DFT results

formula; system; theory; remark; transition level above valence band of InAs (+1/0) [eV]; transition level above valence band of InAs (+1/-1) [eV]
an O vacancy with added H near the interface of Al2O3 on In-terminated InAs(001); 0.4 Å into the amorphous Al2O3 from interface 1, the upper cation-terminated (001) face of InAs against Al2O3; HSE06; "one site in one model; one charge is only metastable; includes a wider rearrangement of the stack; this method missed its lab check"; 1.42; 1.23